Calculated properties

compound  symmetry  system  method  remark  result
wurtzite gallium(III) nitride  -  iridium substituting for gallium, charge 0, spin 1, about Cs symmetry, nucleus: Ga with 4 N at 1.93 to 1.96 Å, 3.2 Å from the atom with the most spin  r²SCAN on HSE06 geometries  the isotropic part lacks core polarization; in a test radical the isotropic part was over 25% off the all-electron value  A_iso(⁶⁹Ga) -12.9 MHz; dipolar hyperfine coupling T(⁶⁹Ga) (A∥ = A_iso + 2T) 0.72 MHz
gallium(III) phosphide  F-43m  PKA on the P sublattice, one simulation of a primary knock-on atom with 4 bonds to gallium, 0 K cell of 144 atoms, launched with 14.3 eV roughly 3° off [-1-1-1] and 3° from head-on toward a bonded neighbor, launch line passing 0.1 Å from the gallium atom 2.4 Å ahead  r²SCAN molecular dynamics  the pseudopotentials are a few % off in the closest collision  PKA displacement at t = 433.7 fs 1.35 Å; PKA displacement at t = 651.13 fs 0.79 Å
α-quartz SiO2(0001) with 9.7 geminal silanols per nm², after adding 2.8 HCl per nm²  -  one impact of a neutral 25 eV Ar atom, incident along the normal, on a line that passes 1.88 Å from Cl 2.1 Å above the top and 0.48 Å from H 0.6 Å above the top, slab at 0 K, at the moment of the greatest force on the projectile  r²SCAN+rVV10 on r²SCAN geometries  not checked against measurements; one trajectory, not a mean  potential energy referenced to the undisturbed surface and a distant projectile 7.58 eV
crystalline NiF2  P42/mnm  etch reaction NiF2(s) + 2 CH3OH(g) → Ni(OCH3)2(g) + 2 HF(g)  r²SCAN+rVV10  -  energy of the overall reaction per atom removed 3.80 eV
the reaction HCOOH* → HCOO* + H* on Mo(110) precovered with 1.7 C6H6 per nm²  -  1.75 nm² cell  harmonic transition-state theory on rev-vdW-DF2  this method missed its lab check on clean surfaces' barriers; any barrier to entering the layer is left out  log₁₀ of the reaction probability per gas-surface collision at 300 °C, without blocking by the layer 0.0
diamond-cubic germanium  Fd-3m  aluminum–nitrogen complex (Al_Ge–N_Ge), at the measured lattice, charge -1, spin 1/2, about Cs symmetry, nucleus: Ge with 4 Ge at 2.45 Å, 6.2 Å from the atom with the most spin, mean of 2 alike  DD-PBE0 on HSE06 geometries  this charge is never the stable one; the isotropic part lacks core polarization  ⁷³Ge isotropic HF parameter a -10.1 MHz; anisotropic ⁷³Ge hyperfine coupling constant b (A∥ = a + 2b) -1.03 MHz
amorphous mixed oxide of indium, gallium and zinc in the atomic proportions 1:4:1  -  O atom (bonded to 2 In and 2 Ga; 2.99 Å from the defect) at an O vacancy holding one H (charge -1; as H on metal; the missing O was bonded to 2 Ga and 1 Zn; nearest metals Ga at 1.5 Å, Ga at 1.5 Å, Zn at 2.1 Å, Zn at 3.5 Å and Zn at 3.6 Å)  HSE06 on r²SCAN geometries  such values missed their lab check; a learned potential made the glass; metals trap two of the electrons, and in HSE06 such forms are almost never as stable as charge +1; the sign means little, as η is near 1  oxygen-17 quadrupolar coupling C_Q 4.45 MHz
capacitor at V = 0 (film: wurtzite ZnO (0001), both electrodes: TaC (111) with Ta termination)  -  thickness 8 cation planes, NaCl-type TaC strained to the film, monodomain  PBEsol on r²SCAN+rVV10 geometries  the same calculation in HSE06 missed its lab check; an interface reacted; sensitive to the k-mesh; carriers spilled into the film in r2SCAN+rVV10, so barriers and fields reflect a pinned band edge, not the interface  EC − EF at the interface that the polarisation points away from -1.02 eV; n-type Schottky barrier with polarisation pointing towards the interface -0.30 eV; hole barrier height for polarization directed away from the interface 1.72 eV; hole injection barrier at the electrode to which the polarization points 1.00 eV
decomposition of adsorbed CHC to adsorbed CH and adsorbed atomic carbon on Al-terminated NiAl(100)  -  -  RPBE//rev-vdW-DF2  -  forward activation barrier from the adsorbed reactant 1.49 eV
gas-phase ion-pair formation e⁻ + AsH2(NMe2) → AsH2⁻ + NMe2⁺ (rearranged) + e⁻  -  -  ωB97M-V//ωB97X-D3(BJ)  not checked against measurements  0 K thermochemical limit for the reaction 6.82 eV
bare monoclinic ZrO2(-111)  -  N atom (bonded to 2 C and Sn; one of 2 alike) of intact adsorbed Sn(NMe2)4, coverage 0.75 per nm²  r²SCAN ΔSCF on r²SCAN+rVV10 geometries  its lab check passed, but had no case like this  N 1s BE (vs. E_vac of the adsorbate-free surface, one-point calibration to experiment) 402.32 eV
substitutional Cl on the Ni site at the coincidence-site interface of Si-terminated NiSi2(111) and Si-terminated 3C-SiC(111)  -  lowest-energy site, one solute atom per 1.13 nm², 9:13 surface unit cell match, twist angle 13.9°, SiC strain 2.9% and 2.9%  r²SCAN  an idealized interface, with no sites tried inside the SiC  solute-to-nearest-Si distance for the Cl solute 2.10 Å; solute-to-nearest-C distance for the Cl solute 2.88 Å; Bader charge of the Cl solute -0.93 e; magnetic moment of the Cl solute (Hirshfeld) 0.00 μB; V_Voronoi of the Cl solute 17.2 Å3
hafnium dioxide  Pca21  zirconium–zirconium complex (Zr_Hf–Zr_Hf), charge -1, spin 1/2, about C1 symmetry, nucleus: O with 2 Hf at 2.01 to 2.08 Å and 1 Zr at 2.19 Å, 3.58 Å from the atom with the most spin  HSE  the electron may be partly the host's own  ¹⁷O A_iso -16.4 MHz; anisotropic ¹⁷O hyperfine coupling constant b (A∥ = a + 2b) -4.40 MHz; eQV_zz/h at the ¹⁷O nucleus 1.85 MHz; EFG asymmetry parameter η 0.59; integrated spin magnetization in the atom's Voronoi volume 0.061 electrons; s-orbital spin population in the atom's PAW sphere 0.002 electrons
amorphous TiSi2O6  -  one He atom, at one cell's lowest site, centred 2.76 Å from the nearest atom of the undisturbed glass, closest contact He to O 2.84 Å  r²SCAN+rVV10  not checked against measurements; a learned potential made the glass; bonds of the glass change; counted from a lower form of the glass  energy of solution from the gas phase (negative if energetically favourable) -0.04 eV; ZPE correction to the solution energy 0.02 eV
hydroxylated α-Al2O3(0001), with 15.3 bridging OH per nm²  -  band of the C-C stretch of CH2 bonded to C and Ru (mixed with the umbrella of CH3 bonded to C; scissor of CH2 bonded to C and Ru; the higher in wavenumber of 2 such; one mode per cell) at the reacting site after the step Ru(dmbd)(CO)3 → Ru(dmbd)(CO)2* + CO (dmbd = 2,3-dimethylbutadiene), 1.4 nm² cell  GGA-PBEsol  not checked against measurements; the product may have lower forms  IR intensity per cell with the field normal to the surface 0.0 km/mol
zinc-blende boron nitride  -  carbon–magnesium complex (C_N–Mg_B), charge +1, spin 1/2, about C1 symmetry, nucleus: Mg with 3 N at 1.86 to 1.93 Å and 1 C at 1.92 Å, part of the defect, 1.93 Å from the atom with the most spin  HSE  probably depends on the cell's size; the isotropic part lacks core polarization  ²⁵Mg principal hyperfine coupling constant of smallest magnitude 6.43 MHz; ²⁵Mg HFC principal component Aii (middle in magnitude) 13.1 MHz; largest-magnitude ²⁵Mg A-tensor eigenvalue 13.4 MHz